First-principles data

[r2SCAN] Co3Ga2Ge (Pmma): ΔEf = -0.1 eV atom⁻¹
[r2SCAN] YGaSn2 (Cmcm, No. 63): ΔEf = -0.4 eV atom⁻¹
[PBEsol] Sc4Ti3WN8 (R-3m): ΔEf = -1.8 eV atom⁻¹
[r2SCAN] Cu3MoAsSe3 (Cmc21): ΔEf = -0.3 eV atom⁻¹
[rev-vdW-DF2] BaH2S4 (P21, No. 4): ΔEf = -0.7 eV atom⁻¹
[r2SCAN] orthorhombic In2Mo3O12: ΔEf = -2.0 eV atom⁻¹
[revTPSS] Mo2GaB2 (Pmmn, No. 59): ΔEf = -0.5 eV atom⁻¹
[r2SCAN+rVV10] ZnSe (P3, No. 143): ΔEf = -0.8 eV atom⁻¹ [experiment: ZnSe (stilleite, F-43m): formation enthalpy = -163 kJ/mol]
[r2SCAN] Tl2ScGaSe4 (P2/m, No. 10): ΔEf = -1.0 eV atom⁻¹
[r2SCAN] Sr2Zn3In5 (Ibam): ΔEf = -0.4 eV atom⁻¹
[r2SCAN] FePd (P-3m1, No. 164): ΔEf = -0.1 eV atom⁻¹
[r2SCAN] TiTa11WSi3B14 (Pmmn, No. 59): ΔEf = -0.8 eV atom⁻¹
[r2SCAN] ScSn2 (P6222, No. 180): ΔEf = -0.4 eV atom⁻¹
[r2SCAN+rVV10] SnIr2TeS2 (P21, No. 4): ΔEf = -0.5 eV atom⁻¹
[r2SCAN+rVV10] Tl(SO4)F (C2/c, No. 15): ΔEf = -1.4 eV atom⁻¹
[r2SCAN+rVV10] BiSc2TaO8 (Imm2, No. 44): ΔEf = -2.8 eV atom⁻¹